Computed values

DFT-PBEsol predicts that orthorhombic PBr5 (space group Pbcm) has a formation enthalpy of -0.5 eV per atom. Experimentally, it has a formation enthalpy of -269.9 kJ/mol (298.15 K).

DFT (r2SCAN) predicts that a Pb substitutional on In in rhombohedral InSnBr3 (indium tin bromide) (space group R3c) (1 in 6) (remark: doubtful: it includes the strain energy of another functional's geometry) has an energy of substitution of 1.2 eV.

hybrid DFT (HSE06) gives rhombohedral PdCo2RhO6 (palladium cobalt rhodium oxide) (space group R3) a max. atomic spin moment ms of 2.686 μ_B.

DFT-PBEsol gives a Ni substitutional on Cu in orthorhombic SrCu2O3 (strontium copper oxide) (space group Cmmm) (1 in 12) (remark: doubtful) an energy of substitution of -0.2 eV.

DFT-PBEsol predicts that monoclinic Hg6SeSTe4 (space group Cm) has an atomic volume of 32 Å3/atom.

DFT (r2SCAN) gives rhombohedral Nb-W-Mo compound Nb3W2Mo2 (space group R-3m) a DOS within ~0.2 eV of EF of 0.520 states/eV per atom.

SG4 predicts that neutral antisite Ge on the Pt sublattice in a sheet of Ge2PtS2Te2 (35-atom cell, from the pure elements) (remark: doubtful: it includes the strain energy of another functional's geometry) has a formation energy of 1.8 eV.

vdW-DF-cx gives a N substitutional on C in Ti2GaC MAX phase (1 in 8) a DOS within ~0.4 eV of EF of 0.376 states/eV per atom.